DFT results

β-V2O5, H interstitial (H_{i}) by the study of a defect in HSE06 (on r2SCAN+rVV10's structures) -> deepest defect energy level above the VBM or below the CBM, whichever is closer (DFT-HSE06) 0.48 eV, EC − ED of interstitial hydrogen (HSE06) 0.48 eV